First-principles data

Within PET-OMat-S (machine-learned potential), monoclinic RuCoIrNiSi8 (space group P2/m, No. 10) is found to have a formation enthalpy of -0.39 eV atom⁻¹. Within GGA-PBE, a (001) film of NbC (about 11 Å thick) is found to have a lattice constant a of 3.165 angstrom, an average nearest-neighbor distance of 2.185 angstrom and a geometric thickness (center to center of the outermost atoms) of 9.069 angstrom. Within revPBE+D3(BJ), a (11-20)-oriented trigonal CuInO2 surface (space group P3m1, No. 156) (8.6 Å thick) is found to have an E_vac − EF of 4.53 eV. Within GGA-PBE, orthorhombic In2AlP2Sb (space group Imm2, No. 44) is found to have an average electron effective mass of 0.07 m_0.